Simulation summary

r2SCAN meta-GGA gives Ga7Mg12Sr2 (P-3, trigonal) a nearest neighbours (Mg–Ga) of 2.78 Å and a nearest neighbours (Sr–Ga) of 3.39 Å.